First-principles data

Calculations on a free-standing (110) film of 8 cation layers cut from monoclinic (P21/c) Hf0.5Zr0.5O2 (Hf and Zr in alternate planes, with 3 × (O replaced by 2 F) on each face per 38 Å² cell) with r²SCAN+rVV10 (remark: not checked against measurements) yield a cation layer 7–8 spacing change vs. bulk (layer 1 on the higher-E_vac side) of 5.0 %.
Calculations on an unsupported 12-cation-layer (101) slab cleaved from ferroelectric o-HfO2 (Pca21) (polar axis c, with 1 × (F⁻ added on the positive face and O replaced by F on the negative face) per 36 Å² cell) with r²SCAN+rVV10 (remark: not checked against measurements) yield a (d_7,8 − d_bulk)/d_bulk for cation planes numbered from the +P face of -0.2 %, a (d_8,9 − d_bulk)/d_bulk for cation planes numbered from the +P face of 0.6 %, a (d_9,10 − d_bulk)/d_bulk for cation planes numbered from the +P face of -1.6 %, a (d_10,11 − d_bulk)/d_bulk for cation planes numbered from the +P face of 5.8 % and a (d_11,12 − d_bulk)/d_bulk for cation planes numbered from the +P face of -9.6 %.
Calculations on an unsupported 8-cation-layer (011) slab cleaved from ferroelectric o-ZrO2 (Pca21) (polar axis c, with 1 × (O replaced by 2 F) on each face per 38 Å² cell, faces named by its polarization as cut) with r²SCAN+rVV10 (remark: not checked against measurements; the film left that phase as it relaxed, and what it became depends on the search) yield a (d_7,8 − d_bulk)/d_bulk for cation planes numbered from the +P face of -17.0 %.